- Fe1 S4 Ta1 (Cmmm), +1% biaxial strain in the (001) plane: PBE magnetic moment per atom 0.0 Bohr magnetons per atom